Calculated properties

According to r2SCAN molecular dynamics, the recoil ejection of Br from the surface of clean Cu(110) + 8.4 Br/nm² (kick along the outward normal to the Br atom, which has 5 Br-Cu bonds to the surface and lies 0.16 Å below the highest atom, 0.72 nm² cell at 0 K, one trajectory after a recoil of 3.157 eV) (remark: may be off, as the trajectory didn't conserve energy well) has a rise of the Br (at 21.55 fs) of 0.58 Å, a rise of the Br (at 39.99 fs) of 1.02 Å, a rise of the Br (at 65.42 fs) of 1.56 Å, a rise of the Br (at 95.85 fs) of 2.09 Å, a rise of the Br (at 125.35 fs) of 2.51 Å and a rise of the Br (at 167.2 fs) of 3.02 Å.